Ti3Pt2Zn2 [Cmmm]
functional: r2SCAN
elastic constant (C11): 295 GPa
elastic constant (C12): 104 GPa
elastic constant (C13): 112 GPa
elastic constant (C22): 321 GPa
elastic constant (C23): 56.1 GPa
elastic constant (C33): 320 GPa

C4H8Br2CdO4Pb2 [P-1]
functional: r²SCAN+rVV10
calculated band gap: 3.56 eV

KAs4O6(N3) [P6/mmm]
functional: r2SCAN
formation energy: -0.98 eV per atom

NaUO3 [Pnma]
functional: r²SCAN+U
electron density of states mass: 5.3 m_e
effective density of conduction states at 300 K: 3.1e+20 per cm³
distance to the next conduction band of its spin: 0.00 eV
distance to the next valence band of its spin: 0.00 eV